* trigonal Ca<sub>2</sub>PbI<sub>6</sub> (space group P-31m, no. 162): r2SCAN+rVV10 mean refractive index change per unit pressure 29.49 10⁻³ per GPa, largest stress-optical coefficient 40.24 per TPa, max. AOFM for longitudinal acoustic waves 48.54 10⁻¹⁵ s³/kg, maximum Brillouin figure of merit n⁷p²/(ρv) 795 10⁻⁹ m² s/kg
* tetragonal LaBi<sub>2</sub>O<sub>4</sub>Cl (space group P4/mmm, no. 123): r2SCAN+rVV10 mean refractive index change per unit pressure 10.20 10⁻³ per GPa, largest stress-optical coefficient 14.01 per TPa, max. AOFM for longitudinal acoustic waves 20.51 10⁻¹⁵ s³/kg, maximum Brillouin figure of merit n⁷p²/(ρv) 387 10⁻⁹ m² s/kg
* monoclinic ordered Hg<sub>0.5</sub>Zn<sub>0.5</sub>CrO<sub>4</sub> (space group C2/m, no. 12): r2SCAN+rVV10 mean refractive index change per unit pressure 14.22 10⁻³ per GPa, largest stress-optical coefficient 52.41 per TPa, max. AOFM for longitudinal acoustic waves 36.79 10⁻¹⁵ s³/kg, maximum Brillouin figure of merit n⁷p²/(ρv) 1072 10⁻⁹ m² s/kg
* K2TaNbO6 (space group R3m): r2SCAN+rVV10 mean refractive index change per unit pressure 8.80 10⁻³ per GPa, max. AOFM for longitudinal acoustic waves 25.92 10⁻¹⁵ s³/kg, maximum Brillouin figure of merit n⁷p²/(ρv) 1360 10⁻⁹ m² s/kg